Computed values

When Co at the Σ13 (31-40) symmetric tilt grain boundary about [0001] in hcp Ru (Ru substitutional site, 3.0 Å off the boundary plane, 1 solute/0.83 nm²) is calculated with r²SCAN (remark: this method missed its lab check), the energy change on moving the solute from a substitutional site in bulk Ru to the segregation site is -0.17 eV.